Computed values

With r2SCAN meta-GGA, we obtain for Ho1 In3 [Pm-3m] a ρ_calc of 8.75 g/cm3, a signed distance to the hull of all other phases (positive above) of -80 meV atom⁻¹ and a DOS(EF) of 0.47 per eV per atom.

Calculations on Ag1 Ga1 Li1 [P-6m2] (spin-orbit: if heavy) with r2SCAN meta-GGA yield a lowest principal value of ρe-ph at 300 K from r2SCAN with any correction for spin-orbit interaction of 13.60 μΩ·cm, a resistivity along the most resistive direction divided by that along the least resistive (r²SCAN, any spin-orbit correction included) of 1.27, a r2SCAN Ziman electron-phonon resistivity at 77 K, SOC-corrected where applicable of 2.87 μΩ·cm, a temperature coefficient of the phonon-limited resistivity at 300 K (r2SCAN, with any spin-orbit correction) of 0.353 % per K, an electron Drude lifetime τD at T = 300 K from r2SCAN, with spin–orbit correction if any of 6.9 fs and a Drude plasma frequency from r2SCAN, SOC-corrected where applicable of 6.94 eV.

With r2SCAN meta-GGA, we obtain for Ca2La2MgTi3O12 [P1] a κph,a (300 K, r2SCAN BTE) of 2.64 W/mK, a lattice thermal conductivity along the b axis at 300 K (BTE, r2SCAN) of 2.44 W/mK, a κL,c(300 K) from DFT (r2SCAN) + phonon BTE of 2.34 W/mK, a phonon MFP at 50% of cumulative κL at 300 K from the Boltzmann transport equation with r2SCAN of 14.0 nm, a κL (avg., isotopically pure, 300 K, r2SCAN-BTE) of 2.48 W/mK and a four-phonon contribution to the total scattering rate of heat-carrying phonons at 300 K (BTE, r2SCAN) of 9.1 %.

Calculations on magnesium zirconate (MgZrO3) [R3c] with r2SCAN meta-GGA yield an atomic volume of 11.5 Å3/atom.

Calculations on ordered Mg0.8Zn0.2S [R3m] with DD-r²SCANH with spin-orbit coupling yield an offset of the lowest direct gap above the band gap computed with DD-r²SCANH of 0.00 eV.

With r²SCAN, from the optical spectrum, we obtain for Sr5Al6 [P-6m2] a plasma frequency of the conduction electrons of 2.43 eV.

With r2SCAN meta-GGA, we obtain for Cu12 La2 Ni5 [R-3m] a maximum on-site magnetic moment of 0.34 μB, a saturation magnetization of 0.04 T, an unsigned degree of spin polarisation at EF of 10 % and an energetic preference for ferromagnetism over the lowest-lying alternative ordering of 5 meV per magnetic atom.

Calculations on huntite-type CeFe3(BO3)4 with r²SCAN+U yield a calculated lowest direct bandgap of 0.80 eV.